First-principles data

compound; space group; case; functional; formation energy of the defect with the Fermi level at mid-gap, under growth conditions that favour it [eV]; midgap interstitial formation energy E_form relative to the elemental phase [eV]
In3AlP4; P-43m; interstitial F; the study of a defect (r2SCAN, against HSE06's band edges); 1.77; -2.89